Compound & Symmetry & System & Functional & Result & observed \\
\hline
ZrSSe & P-3m1 & - & HSE06 & calculated band gap 0.93 eV & band gap 1.46 eV (single crystal, n-type, approximate) \\
ordered SrHf₀.₅Zr₀.₅O₃ & Fm3̄m, #225 & at 3 GPa & LDA & mean electron effective mass 0.46 electron masses & - \\
TiVO4 & - & sheet, +1.5% uniaxial strain in its plane, at right angles to a shortest lattice vector & GGA-PBEsol & lattice constant a 2.900 Å; lattice constant b 5.151 Å; mean distance to the nearest neighbour 1.937 Å; height between the outermost atoms 1.925 Å; shortest distance from Ti to its first shell of neighbours 1.948 Å; longest distance from Ti to its first shell of neighbours 1.988 Å & - \\
B2 NiGa & - & - & GGA-PBE & density of states within about 0.2 eV of the Fermi level 0.452 states/eV per atom; mean Fermi velocity 6.749 10⁵ m/s; Drude plasma energy (mean over directions) 7.049 eV; resistivity times mean free path, ρλ (mean over directions) 7.210 10⁻¹⁶ Ω m² & - \\
WO2Cl & P4/mmm & - & r²SCAN & density of states within about 0.2 eV of the Fermi level 0.326 states/eV per atom; mean Fermi velocity 6.419 10⁵ m/s & - \\
CuCo₂Ni & I4/mmm, #139 & - & EAM (force field) & shear modulus (Hill average) 68.71 GPa; Young's modulus (Hill average) 181.4 GPa; elastic constant C11 217.8 GPa; elastic constant C12 146.1 GPa; elastic constant C13 143.4 GPa; elastic constant C33 214.2 GPa & - \\
TiSiO4 & P63mc & - & GGA-PBEsol & density 1.880 g/cm³; mean distance to the nearest neighbour 1.655 Å; lattice constant a 5.594 Å; lattice constant c 9.121 Å; mean distance from the Ti site to its 4 nearest neighbours 1.797 Å & - \\
Sc₂FeBiO₆ & R3, #146 & - & GGA-PBEsol & volume 12.2 Å³ per atom & - \\
Ag & Cmcm & - & PBE+rVV10L & density of states within about 0.2 eV of the Fermi level 0.239 states/eV per atom; mean Fermi velocity 13.10 10⁵ m/s & - \\
Na₄RuPtSb₄ & C2/m, #12 & under uniaxial strain of +1.5% in the [010] direction & r²SCAN & volume 25.5 Å³ per atom & - \\
BaSrSbCl & P4/mmm, #123 & - & PET-OMat-S (machine-learned potential) & elastic constant C44 9.76 GPa; Poisson's ratio (Hill average) 0.267; longitudinal speed of sound in a polycrystal 3.406 km/s; transverse speed of sound in a polycrystal 1.920 km/s; elastic Debye temperature 189.6 K & - \\
CoCu & Pmm2 & +0.75% biaxial strain in the (001) plane & GGA-PBE & net magnetic moment 0.77 μB per atom & - \\